According to ωB97X-D3(BJ), gaseous Bi(NH2)3⁻ (doublet, anion of: triamidobismuth) (remark: the ion is at best metastable) has a smallest bismuth–nitrogen internuclear separation (central atom to ligand) of 2.185 Å, a maximum centre-to-ligand Bi–N distance of 2.323 Å, a smallest N–Bi–N bond angle of 79 degrees and a max. bond angle N-Bi-N of 143 degrees.